Simulation summary

When Tl substituting for Cd (site 5 of 5) in Cd5Zn5S8Te2 (P1) (1 in 10) is calculated with GGA-PBEsol (remark: doubtful: it relaxed to a cell whose proportions differ from the given one's by over 8%), the substitution energy E_sub is 1.51 eV.

When a substitutional barium impurity at the strontium site (9-fold site) in Sr5MgZn2 intermetallic (Fmmm, #69) (substituted fraction x = 1/20) is calculated with r²SCAN, the N(E) within ~0.4 eV of EF is 1.080 states/eV per atom.